Computed values

| formula | theory | calculated band gap Eg [eV] |
|---|---|---|
| α-SeO2 | M11 | 10.49 |